DFT results

bare Ta(110) surface, surface Ta atom (bonded to 10 Ta, and to In of the adsorbate; level with the adsorbate-free surface's top heavy atom; one of 3 alike) beside reacted InMe3 (split into CH3In (on Ta) and 2 × CH3 (on Ta)), coverage 0.81 per nm²
functional: PBEsol ΔSCF on r2SCAN+rVV10 geometries
remark: its lab check passed, but had no case like this; other products may be lower
core-level Ta 4f7/2 binding energy (from the Fermi level, calibrated to one measured line): 21.85 eV
core-level Ta 4f7/2 binding-energy shift (relative to the substrate's own line): 0.28 eV